DFT results

CuHg2AlSe4 (I-4) by r²SCAN+rVV10 => energy of the cheapest swap of two unlike atoms 0.24 eV
Ti3CoN (Cmcm) by r²SCAN => energy of the cheapest swap of two unlike atoms 3.37 eV
Fe6GaAl5 (Cmmm) by r²SCAN => energy of the cheapest swap of two unlike atoms 0.03 eV
monoclinic NaBiO2 (#15) by r²SCAN => energy of the cheapest swap of two unlike atoms 0.83 eV
cubic Mn3SnC (#221) by r²SCAN => energy of the cheapest swap of two unlike atoms 3.12 eV
monoclinic Cu2HgSnTe3S (#8) by r²SCAN => energy of the cheapest swap of two unlike atoms 0.14 eV
rhombohedral CuGeAsTe (#160) by r²SCAN+rVV10 => energy of the cheapest swap of two unlike atoms 0.48 eV
Mn5Ni8Sn3 (Pm-3m), elements: metals by r²SCAN => energy of the cheapest swap of two unlike atoms -0.32 eV
Ag2GaAlTe4 (I-4) by r²SCAN => energy of the cheapest swap of two unlike atoms -0.01 eV
trigonal SrBi2O6 (#162) by r²SCAN+rVV10 => energy of the cheapest swap of two unlike atoms 4.90 eV
Ti12Ga8N3 (R32), elements: metals by r²SCAN => energy of the cheapest swap of two unlike atoms 1.66 eV
Ba2PtTe (Fm-3m), elements: metals by r²SCAN => energy of the cheapest swap of two unlike atoms -0.32 eV